DFT results

At the GGA-PBEsol level, AlVO4 (aluminum orthovanadate) (space group Cmcm) shows a maximum zone-centre vibrational frequency of the computational cell of 978.0 1/cm, a hole effective mass m_h* harmonically averaged over directions of 1.870 mₑ, a polycrystalline shear modulus in the Voigt-Reuss-Hill approximation of 70.16 GPa, an E_Hill of 174.6 GPa, a Poisson's ratio (Voigt–Reuss–Hill average) of 0.244 and a polycrystalline P-wave velocity of 7.546 km s⁻¹.
At the GGA-PBEsol level, Cs2HgGeSe4 (space group I-42m) (-3.6% uniaxial strain along [110], other dimensions held) shows a static ε_r of 9.9.
According to GGA-PBEsol, Mo7Ge (space group Pm-3) has a formation energy per atom of -0.01 eV per atom.
According to optB86b-vdW, SbS2 (space group C2/m) (-1% biaxial strain in the (001) plane) has a ΔE vs. the undeformed cell of 1.411 meV atom⁻¹ and a half-trace of the in-plane stress tensor (compression negative) of -0.954 GPa.
According to GGA-PBEsol, Pb2HgSSe2 (space group P3m1) has an electron effective mass m* of 0.11 mₑ.
According to HSE06, RaCaPd2O6 (space group P3m1) has an electron effective mass m* of 2.47 mₑ.
According to GGA-PBEsol, Ga3B2As5 (space group Imm2) has a formation energy per atom of -0.08 eV per atom.
According to rMS-RPBEl, Ni2Al (space group Cmc2_1) has a near-Fermi-level density of states (DOS, window half-width ≈ 0.2 eV) of 0.740 states/eV per atom.
At the GLLB-SC level, BaZn2P2 (space group P-3m1) (on the lattice of SrZn2P2) (remark: doubtful) shows an electron effective mass m* of 0.34 mₑ.
According to PBEsol+DMFT, Nb2MoZn (space group P4/mmm) (-1.5% uniaxial strain along [110]) has a largest long-lived d-shell local moment in the paramagnetic state of 0.000 μ_B, a largest unscreened (instantaneous) d-shell local moment of 1.757 μ_B and a mass enhancement factor of 1.096.
According to GGA-PBEsol, CoCr2SnO6 (space group R3) has a highest spin magnetic moment among all atomic sites of 2.508 μ_B.
At the PET-MAD-S 1.6 (machine-learned potential) level, B4 magnesium sulphide shows a maximum zone-centre vibrational frequency of the computational cell of 347.5 1/cm.
According to HSE06, Li3SbTe4 (space group I-42m) has an atomic volume of 32.2 A^3/atom.
At the GGA-PBEsol level, LaRuNiP2 (space group I-4m2) shows an elastic stiffness c33 of 138.4 GPa, an elastic stiffness c44 of 41.04 GPa, a direction-averaged ω_p of 3.155 eV, an unscreened plasma energy in the basal plane of 3.367 eV, an intraband plasma frequency ω_p (E ∥ c) of 2.683 eV and a ρ × λ (directional average) of 15.23 10⁻¹⁶ Ω m².
At the HSE06 level, stannite Ag2CdSnS4 shows a calculated energy band gap of 1.36 eV.
At the HSE06 level, Ag4Cd2InGa (space group Cmmm) (remark: without LO-TO splitting) shows an ω_max(Γ) of 155 1/cm.